Simulation summary

According to r2SCAN+rVV10, a surface Mo atom (bonded to 10 Mo, and to N of the adsorbate; 0.1 Å above the adsorbate-free surface's top heavy atom; one of 4 alike) beside the adsorbed product of the step Ti(NMe2)4 → Ti(NMe2)3* + NMe2* on bare Mo(110) surface (adsorption density 0.89 nm⁻²) (remark: the product may have lower forms) has a smallest bond length d(Mo–Mo) of 2.73 Å, a maximum Mo–Mo bond length of 3.19 Å and a r(Mo_surf–N_ads) of 2.23 Å.